Simulation summary

ZrH2Cl3 [P63/mmc] / r2SCAN+rVV10 / unscreened plasma energy of free electrons 2.47 eV / least unscreened plasma energy over polarisations 0.18 eV / lowest plasmon 2.30 eV / interband onset 0.35 eV / width of clear window above plasmon 2.71 eV / sunlight absorbed by an opaque piece 72 %